With ωB97X-D3(BJ), we obtain for the pre-reactive complex for gas-phase ligand exchange between NbH2Cl3 and AlH3 to form NbH3Cl2 and AlH2Cl (in the singlet electronic state) a Al-Cl distance (bond that the reaction forms) of 3.46 Å and a Al-Cl Mayer bond order (bond that the reaction forms) of 0.00. Calculations on the pre-reactive complex in the gas-phase reaction of AlCl3 with CH3C(O)OH forming Al(CH3C(O)O)Cl2 and HCl (in the singlet electronic state) with ωB97X-D3(BJ) yield a Al-Cl distance (bond that the reaction breaks) of 2.16 Å, a Al-Cl Mayer bond order (bond that the reaction breaks) of 0.96, a H-O distance (bond that the reaction breaks) of 1.00 Å, a H-O Mayer bond order (bond that the reaction breaks) of 0.85, a Al-O distance (bond that the reaction forms) of 1.86 Å and a Al-O Mayer bond order (bond that the reaction forms) of 0.64.